Calculated properties

Hg2SeS (I-42d) by r2SCAN + SOC (remark: The undoped crystal's own electrons and holes change the coefficient by 10 μV/K or more up to 10¹⁹ per cm³ at 300 K, up to 10²⁰ at 600 K and up to 10²⁰ at 900 K, and the second set's often at heavier doping and lower temperature too. Those values, of which some even have their sign reversed, hang on the gap, and on giving electrons and holes the same relaxation time. r2SCAN can close a real gap. HSE06 gives these bands a gap of 0.01 eV) -> undoped carriers of each sign (300 K) 2.7e+18 per cm³, undoped carriers of each sign (600 K) 8.7e+18 per cm³, undoped carriers of each sign (900 K) 1.9e+19 per cm³
Ge2SeS (P21/m) by HSE06 + SOC -> undoped carriers of each sign (900 K) 1.7e+16 per cm³